compound; symmetry; case; theory; result
Tl4GeSnF12; P-3m1; -; LDA; formation enthalpy -2.4 eV per atom
WMoN2Br2; P-6m2; pressure: 5 GPa; PBE; near-Fermi-level density of states (DOS, window half-width ≈ 0.2 eV) 0.643 states/eV per atom